First-principles data

## Si (Fd$\bar{3}$m, #227), sheared along [11$\bar{2}$] on (111), cell otherwise free to relax
r²SCAN results
Si–Si distance for the most elongated Si–Si neighbor pair under 0% shear strain: 2.356 Å
Si–Si distance for the most elongated Si–Si neighbor pair under 1.4% shear strain: 2.356 Å
Si–Si distance for the most elongated Si–Si neighbor pair under 3.5% shear strain: 2.357 Å
Si–Si distance for the most elongated Si–Si neighbor pair under 7% shear strain: 2.360 Å
Si–Si distance for the most elongated Si–Si neighbor pair under 10.5% shear strain: 2.365 Å
Si–Si distance for the most elongated Si–Si neighbor pair under 14% shear strain: 2.372 Å